Within DFT-LDA, Be-alloyed rock-salt MgO containing 1 Be in place of Mg per 16 formula units ((111) thin film, -1% in-plane biaxial strain, Cm symmetry) (remark: not checked against measurements) is found to have a strain energy relative to the stress-free cell of 3.1 meV per formula unit and a mean in-plane stress (positive if tensile) of -3.4 GPa.